VWGe2Si2 in C2/m; PET-MAD-S 1.6 (machine-learned potential); cell volume per atom 13.7 Å³/atom